Calculated properties

TaNbC2 (P6_3/mmc, No. 194), neutral C-site vacancy, C-rich chemical potentials by r2SCAN -> defect formation energy 0.37 eV
MgSi2O5(110) slab (Ima2, No. 46) by r2SCAN (remark: may be polar) -> surface energy 1.53 J/m2
SnP3 (R-3m, No. 166) by r²SCAN+rVV10 -> shear modulus 31 GPa, Young's modulus 77 GPa
NaCa3SiS3 (P-42m) by r2SCAN -> energy of formation -1.80 eV/atom
Gd2HfO5 (Pnma, No. 62) by r2SCAN -> bulk modulus 129 GPa
WC-type CrC by r2SCAN -> volume 8.2 Å³/atom
Ba3AgRu2O9 (P63/mmc), (10-12) surface by r2SCAN -> surface energy 0.67 J/m2
Li9Ir8Al19 (P-31m), (11-22) surface by r2SCAN -> surface energy 1.42 J/m2
Sr4Zn2Ta2O11 (Cm), (11-1) surface by r2SCAN -> surface energy 0.76 J/m2
K2Li4SrGe24P24 (P4/m, No. 83) by r2SCAN -> computed band gap 1.57 eV
Nd2Ni2Sn(112) slab (Immm, No. 71), spin polarisation off by r2SCAN -> surface energy 1.00 J/m2
GeNF (P-3m1, No. 164) by vdW-DF-cx -> energy of formation -1.02 eV/atom
Zr4Pb3C2 (P3m1) by r2SCAN -> energy of formation -0.60 eV/atom
ReSb5O12(SO4)4 (P1, No. 1) by r²SCAN+rVV10 -> energy of formation -1.40 eV/atom
Y6In3O2 (I4/mmm) by r2SCAN -> energy of formation -1.49 eV/atom
CsGdO2 (P6_3/mmc, No. 194) by HSE06 -> computed least direct gap 4.20 eV, computed band gap with spin-orbit coupling 4.16 eV